Calculated properties

According to rVV10, trigonal HfZr2S2Se4 in P3m1 has an elastic stiffness coefficient c13 of 11.60 GPa, an elastic stiffness coefficient c33 of 43.38 GPa, an elastic stiffness coefficient c44 of 10.58 GPa and a Poisson's ratio (Hill) of 0.240.
At the hybrid DFT (HSE06) level, BaPt3Ga4 in P4/mmm shows a density of states N(E) averaged over approximately E_F ± 0.2 eV of 0.365 states/eV per atom, a Voigt–Reuss–Hill shear modulus of 23.03 GPa, an E_Hill of 63.35 GPa, an elastic stiffness coefficient c11 of 134.2 GPa, an elastic stiffness coefficient c12 of 44.44 GPa and an elastic stiffness coefficient c13 of 73.01 GPa.
According to DFT (PBEsol), rhombohedral CaMg3C4N8 in R-3m has a calculated band gap E_g of 3.55 eV.
According to HISS, B-Ta2O5 in C2/c (-1.5% biaxial strain in the (001) plane) has a calculated band gap E_g of 5.60 eV. Measurements on unstrained Ta2O5 (phase not stated) find a band gap of 4.2 eV (300 K).
At the hybrid DFT (HSE06) level, cubic NbFe4Au in F-43m shows a calculated band gap E_g of 0.00 eV.
According to DFT (PBEsol), trigonal Sc2GaN3 in P-3m1 ((0001) in-plane biaxial strain of +0.5%) has a calculated band gap E_g of 0.72 eV.
According to MACE-MPA-0+D3(BJ) (machine-learned potential), hexagonal YHBrI in P6_3mc (at 3 gigapascals) has an average volume per atom of 22.1 Å^3/atom.
At the DFT (r2SCAN) level, hexagonal Sc2TeSe in P-6m2 (uniaxial [0001] strain of +4.5%, laterally clamped) shows a resistivity ρ at 300 K of 65.1 μΩ-cm.
According to rVV10, Hf2SnSSe5 in Cm (+2% uniaxial strain along [010]) has a calculated band gap E_g of 0.00 eV.
According to DFT (PBEsol), Mn4CN in Fdd2 has a net magnetic moment μ of 1.12 μB per atom.
According to DFT (LDA), tetragonal Be2SeTe in I-42d has a lowest optical phonon frequency at Γ (imaginary shown as negative) of 111.5 cm-1, a ⟨ε_∞⟩ of 6.983, a n_avg (long-wavelength limit, mean over directions) of 2.643 and an extraordinary minus ordinary refractive index of 0.005.
According to r²SCAN+rVV10, trigonal LiInTe2 in P-3m1 (uniaxial strain ∥ [11-20]: -0.75%) has an average volume per atom of 26.7 Å^3/atom.
At the DFT (PBEsol) level, tetragonal SrRh2Sn2 in I4/mmm shows a (ρλ)_ab of 24.18 10⁻¹⁶ Ω m², a ρλ figure of merit for c-axis transport of 16.76 10⁻¹⁶ Ω m², a Poisson's ratio (Hill) of 0.306, a polycrystalline longitudinal sound velocity of 4.162 km/s, a transverse elastic wave velocity in the polycrystal of 2.199 km/s and a Debye temperature from elastic wave velocities of 260.8 K.
According to MS-B86bl, monoclinic SrCaGe2TeS3 in Pm (remark: doubtful) has a reciprocal of the direction-averaged inverse hole effective mass of 1.525 m₀.
According to DFT (r2SCAN), orthorhombic Ru2Ir2Co in Immm has a formation energy per atom of 0.06 eV per atom.
At the DFT (PBEsol) level, β-V2H in C2/m shows a formation energy per atom of -0.20 eV per atom.